First-principles data

We ran PET-OMat-S (machine-learned potential) on the point defect Fe_Cu in Ba3Au4Cu2 (#12) (1 in 6) and found that its substitution energy is 1.4 eV.